Calculated properties

| compound | system | method | remark | segregation energy from a substitutional site in bulk RhAl (negative if bound) (most stable site) [eV] |
|---|---|---|---|---|
| RhAl (CsCl prototype), Σ5 (310)[001] symmetric tilt GB, P on Al site | one solute atom per 0.84 nm² | PBEsol | not checked against measurements; the solute relaxes over 1 Å off that site | -1.32 |